crystal  space group  method  remark  result
L12 Ir<sub>3</sub>Sc  -  r²SCAN, from the Fermi surface  -  ⟨ω<sub>p</sub>⟩ 6.28 eV
rhombohedral InHgAsSe  R3m, No. 160  Boltzmann equation in r²SCAN+rVV10  without scattering by electrons  ratio of maximum to minimum directional lattice thermal conductivity at 300 K from the Boltzmann transport equation with the r2SCAN functional 1.78; lowest directional κ<sub>L</sub> at 300 K (r2SCAN, phonon BTE) 0.98 W/m-K; direction-averaged lattice contribution to the thermal conductivity at 300 K from Boltzmann transport theory at the r2SCAN level 1.49 W/m-K